{"compound": "amorphous indium-zinc oxide (1:3 In:Zn)", "system": "In atom (bonded to 6 O; 3.16 Å from the defect) at an O vacancy with one H 3.5 Å away (charge -1; as H on metal; the missing O was bonded to 1 In and 3 Zn; the metals nearest to the vacant site are Zn at 1.5 Å, Zn at 2.0 Å, Zn at 2.1 Å, In at 2.1 Å and In at 3.5 Å)", "method": "LAK on r2SCAN geometries", "remark": "such values missed their lab check, which had only other elements; a learned potential made the glass; it may ionize in a larger cell; metals trap two of the electrons, and in HSE06 such forms are almost never as stable as charge +1", "¹¹⁵In nuclear quadrupole coupling constant (C_Q) [MHz]": -337}
{"compound": "amorphous In-Zn oxide (In:Zn = 2:1)", "system": "In atom (bonded to 5 O at 2.05 to 2.18 Å), defect-free, quenched sample 4", "method": "r²SCAN", "remark": "such values missed their lab check, which had only other elements; a learned potential made the glass", "¹¹⁵In nuclear quadrupole coupling constant (C_Q) [MHz]": -138, "quadrupolar asymmetry parameter η_Q": 0.56}
{"compound": "amorphous phase of In-Ga-Zn-O with 5:1:6 cation stoichiometry", "system": "In atom (bonded to 6 O at 2.03 to 2.52 Å), defect-free, quenched sample 7", "method": "r²SCAN", "remark": "such values missed their lab check, which had only other elements; a learned potential made the glass", "¹¹⁵In nuclear quadrupole coupling constant (C_Q) [MHz]": 219, "quadrupolar asymmetry parameter η_Q": 0.29}
{"compound": "amorphous In-Ga-Zn oxide (In:Ga:Zn = 3:1:1)", "system": "In atom (bonded to 5 O and 1 H; to 6 O without the defect; 1.91 Å from the defect) at an O vacancy with one H 3.6 Å away (charge -1; as H on metal; the missing O was bonded to 2 In and 1 Zn; the metals nearest to the vacant site are In at 1.6 Å, In at 2.1 Å, In at 2.2 Å, Zn at 2.6 Å and Zn at 3.1 Å)", "method": "HSE06 on r2SCAN geometries", "remark": "such values missed their lab check, which had only other elements; a learned potential made the glass; it may ionize in a larger cell; metals trap two of the electrons, and in HSE06 such forms are almost never as stable as charge +1", "¹¹⁵In nuclear quadrupole coupling constant (C_Q) [MHz]": 299}
{"compound": "amorphous phase of In-Ga-Zn-O with 10:1:1 cation stoichiometry", "system": "In atom (bonded to 5 O at 2.04 to 2.19 Å), defect-free, quenched sample 5", "method": "r²SCAN", "remark": "such values missed their lab check, which had only other elements; a learned potential made the glass", "¹¹⁵In nuclear quadrupole coupling constant (C_Q) [MHz]": -159, "quadrupolar asymmetry parameter η_Q": 0.15}
{"compound": "amorphous indium-gallium oxide (2:1 In:Ga)", "system": "In atom (bonded to 5 O; to 6 O without the defect; 3.92 Å from the defect) at interstitial H (charge -1; as H on metal; nearest metals Ga at 1.6 Å, In at 2.1 Å, In at 2.6 Å, In at 3.2 Å and In at 3.5 Å)", "method": "HSE06 on r2SCAN geometries", "remark": "such values missed their lab check, which had only other elements; a learned potential made the glass; usually not the lowest form at this charge", "¹¹⁵In nuclear quadrupole coupling constant (C_Q) [MHz]": 315}
{"compound": "amorphous phase of In-Ga-Zn-O with 1:4:1 cation stoichiometry", "system": "In atom (bonded to 5 O; 2.31 Å from the defect) at an O vacancy (charge +2; the missing O was bonded to 2 In and 1 Ga; nearest metals In at 2.3 Å, Ga at 2.7 Å, In at 2.8 Å, Ga at 3.1 Å and Ga at 3.3 Å)", "method": "r²SCAN", "remark": "such values missed their lab check, which had only other elements; a learned potential made the glass", "¹¹⁵In nuclear quadrupole coupling constant (C_Q) [MHz]": -247, "quadrupolar asymmetry parameter η_Q": 0.35}
{"compound": "amorphous phase of In-Ga-Zn-O with 5:1:3 cation stoichiometry", "system": "In atom (bonded to 5 O; to 4 O without the defect; 3.64 Å from the defect) at an O vacancy (charge 0; the missing O was bonded to 4 In; nearest metals In at 1.8 Å, In at 1.9 Å, In at 1.9 Å, In at 3.6 Å and In at 3.7 Å)", "method": "r²SCAN", "remark": "such values missed their lab check, which had only other elements; a learned potential made the glass; the sign means little, as η is near 1", "¹¹⁵In nuclear quadrupole coupling constant (C_Q) [MHz]": 198, "quadrupolar asymmetry parameter η_Q": 0.94}